Calculated properties

PET-OMat-S (machine-learned potential) predicts that Cr1 Mn3 Nb4 in No. 123 has a GH of 78.86 GPa, a Young's modulus E in the Hill approximation of 209.6 GPa, a C11 of 368.2 GPa, a C12 of 123.3 GPa, a C13 of 121.9 GPa and a C33 of 366.5 GPa.